DFT results

Q: What does GW (G0W0 from LDA) give for 3C-SiC [F-43m]?
A: The calculated smallest direct gap is 5.716 eV.
In experiments on it, the smallest direct gap is 6.0 eV (3C, 298 K).

Q: What does r²SCAN give for a sheet of MoSeTe (biaxially strained in plane by +3.6%)?
A: The mean distance to the nearest neighbour is 2.621 Å, the height between the outermost atoms is 3.527 Å, the shortest distance from Se to its first shell of neighbours is 2.554 Å and the longest distance from Se to its first shell of neighbours is 2.577 Å.

Q: What does WC give for Zn2TaNb3Ge4Sb2 [I4mm]?
A: The volume is 18.2 Å³ per atom.

Q: What does GGA-PBEsol give for double perovskite Cl₆Cs₂LaNa (remark: without LO-TO splitting)?
A: The top optical phonon is 278 cm⁻¹.

Task: estimate the GGA-PBEsol result for LuO₇ScSi₂ [No. 5].
Answer: mean electron mass 2.03 electron masses

Task: estimate the TPSS result for tetragonal perovskite BaO₃Ti (-0.5% strain applied along the [001] axis) (remark: doubtful).
Answer: hole mass (harmonic mean over directions) 1.246 m_e

Task: estimate the LDA result for Fe2GaAs [P21] (+1% biaxial strain in the (001) plane).
Answer: longest distance from Ga to its first shell of neighbours 2.868 Å and strain normal to the (001) plane -0.955 %

Q: What does GGA-PBEsol give for Ba₃HfO₉Ti₂ [No. 123]?
A: The energy of formation is -3.30 eV per atom.

Task: estimate the GGA-PBE result for GeMoSi [No. 26] (remark: doubtful: it includes the strain energy of another functional's geometry).
Answer: energy of formation -0.30 eV per atom

Task: estimate the PET-OMAD-S (machine-learned potential) result for BaTaO3 [Pm-3m] (+3% biaxial strain in the (111) plane, other dimensions held).
Answer: energy relative to the unstrained cell 30.74 meV/atom and mean in-plane stress, positive in tension 11.31 GPa

Q: What does PBE+D3 give for B₃GaN₂P₂ [No. 11] (remark: doubtful: it includes the strain energy of another functional's geometry)?
A: The energy of formation is -0.08 eV per atom.

Task: estimate the r²SCAN result for AlKSTe [No. 25].
Answer: calculated band gap 0.33 eV

Q: What does PET-OMat-S (machine-learned potential) give for PbCl2-type CaF₂ (-2% strain applied along the [010] axis)?
A: The energy relative to the unstrained cell is 1.457 meV/atom and the uniaxial stress, positive in tension is -1.784 GPa.

Task: estimate the PET-OMat-S+D3(BJ) (machine-learned potential) result for ordered GaSe₀.₆₂₅S₀.₃₇₅ [No. 156].
Answer: energy of formation -0.61 eV per atom

Q: What does GGA-PBEsol give for AuIn₄ [No. 68]?
A: The density of states within about 0.2 eV of the Fermi level is 0.376 states/eV per atom.

Q: What does GGA-PBE give for CoCu [No. 156] (under biaxial strain of -0.5% in the (0001) plane)?
A: The density of states within about 0.2 eV of the Fermi level is 0.714 states/eV per atom, the spin polarisation near the Fermi level is -52.20 %, the largest spin moment on one atom is 1.685 μB, the energy relative to the unstrained cell is 0.950 meV/atom and the mean in-plane stress, positive in tension is -1.998 GPa.